Computed values

Task: estimate the ωB97M-V/SMD//B3LYP-D4 result for the InSb model cluster In(OH)2(H2O)-SbH2 at the third transition state of its indium–antimony bond cleavage by HCl in aqueous medium (3 further explicit waters, etchant at 1 mol/L, its parts already together, a path on which the metal first binds the new group; at this point: In-Sb breaks) (remark: the vibrations don't confirm a saddle).
Answer: Wiberg bond order (WBO) of the indium–antimony bond to the leaving group 0.20